Simulation summary

wurtzite GaN (P63mc), As on N's site next to Li on Ga's site, charge -1, spin 1/2, about C3v symmetry, nucleus: Ga with 4 N at 1.89 to 1.97 Å, 3.57 Å from the atom with the most spin, mean of 6 alike by PBEsol on HSE06 geometries -> nuclear quadrupole coupling constant (NQCC) of gallium-69 -18.9 MHz, integrated spin magnetization in the atom's Voronoi volume -0.001 electrons
β-gallia, indium–lithium defect pair ($\mathrm{In_{Ga}}$–$\mathrm{Li_{Ga}}$), charge -1, spin 1/2, on the Ga site with 4 O at a mean 1.84 Å and the Ga site with 6 O at a mean 2.00 Å, about C1 symmetry, nucleus: Ga with 6 O at 1.92 to 2.07 Å, 1.98 Å from the atom with the most spin by r²SCAN on HSE06 geometries (remark: the sign means little, as η is near 1) -> nuclear quadrupole coupling constant (NQCC) of gallium-69 -5.45 MHz